| compound | space group | functional | formation enthalpy [eV/atom] |
|---|---|---|---|
| Cu3Au-type Pt<sub>3</sub>Pb | - | RPA@r2SCAN | -0.2 |
| monoclinic Ba<sub>3</sub>RaPd<sub>2</sub>O<sub>6</sub> | C2 | r2SCAN+rVV10 | -2.2 |